Simulation summary

YRhCuSi2 (I-4m2), on the lattice of YAuCuSi2; PBEsol; ρ × λ parallel to the c axis: 7.909 10⁻¹⁶ Ω m²
Ti2Ta2Cr (No. 2); HSE12s; density of electronic states g(E) within roughly 0.4 eV on either side of the Fermi level: 0.865 states/eV per atom
AlY2Sc (No. 123); LDA; density of electronic states g(E) within roughly 0.2 eV on either side of the Fermi level: 1.239 states/eV per atom; Fermi velocity averaged over the Fermi surface: 2.163 10⁵ m/s
ordered Sn0.4Ge0.6 (No. 12); r2SCAN; unit-cell edge length a: 14.08 Å; b: 4.275 Å; unit-cell parameter c: 10.46 Å; density: 5.501 g/cm³; avg. NN distance r_NN: 2.539 Å; angle between the a and c axes of the conventional cell: 119.1 °
TaRh (No. 123); PET-OMAD-S (machine-learned potential); polycrystalline shear modulus in the Voigt-Reuss-Hill approximation: 81.05 GPa; Hill Young's modulus E_H: 218.0 GPa; elastic stiffness constant C11: 379.7 GPa; elastic stiffness constant C12: 117.1 GPa; elastic stiffness constant C13: 187.0 GPa; elastic stiffness constant C33: 380.7 GPa
Al2TeSe4 (I4/m), at 0.5 GPa; PBEsol; atomic volume: 24.6 Å³/atom
SnGeS4 (P-42c); LDA; heat of formation: -0.40 eV/atom
La4C4SO3 (No. 8); MACE-MPA-0+D3(BJ) (machine-learned potential); bulk modulus B_0: 75 GPa
TaMn3Ge2C2 (No. 156); r2SCAN; lowest zone-center optical phonon frequency (negative if imaginary): 86.09 cm^-1
NaRhF6 (No. 148); HSE06; largest on-site spin moment: 1.363 μB
Ta6C5 (C2/m), +1% biaxial strain in the (001) plane; r2SCAN; lowest zone-center optical phonon frequency (negative if imaginary): 109.0 cm^-1
Ni2AlSi (No. 225), in the unit cell of Ru2AlSi; PBEsol+DMFT; largest long-lived d-shell local moment in the paramagnetic state: 0.022 μB; largest unscreened (instantaneous) d-shell local moment: 0.948 μB; quasiparticle mass enhancement: 1.150
TiO2 (P3221); GW (G0W0@HSE06); calculated band-gap energy: 6.27 eV; vs experimental value: TiO2 (anatase, I41/amd): band gap 3.2 eV
CsPbIrH6 (P3m1); PBEsol; bulk modulus B_0: 20 GPa
Ta6NiPt3 (No. 38), (100) in-plane biaxial strain of +1.5%, no out-of-plane cell relaxation; PBEsol; density of electronic states g(E) within roughly 0.2 eV on either side of the Fermi level: 0.801 states/eV per atom; E_strain: 11.97 meV/atom; average of the two in-plane principal stresses (tension taken as positive): 7.452 GPa
InAl2N3 (P3m1); r2SCAN; calculated E_g (direct): 1.397 eV
scheelite-type HfGeO4; r2SCAN; calculated band-gap energy: 5.00 eV
In2AlGaB2As6 (No. 1); M06-SX; calculated band-gap energy: 1.05 eV
Ca3MgO4 (No. 65); PBEsol (remark: without LO-TO splitting); ω_max(Γ): 521 cm^-1
Ta3NbW2Ag2 (No. 25); PBEsol; calculated band-gap energy: 0.00 eV
Li5H4F (No. 12); HSE06 (remark: doubtful: it includes the strain energy of another functional's geometry); heat of formation: -0.96 eV/atom
SrGaPO (No. 156), in the unit cell of BaGaPO; TASK; calculated band-gap energy: 2.67 eV
Hg8S6SeTe (No. 160); LDA (remark: doubtful: it includes the strain energy of another functional's geometry); heat of formation: -0.22 eV/atom
Y2In2Se3S3 (No. 1); r2SCAN; atomic volume: 25.9 Å³/atom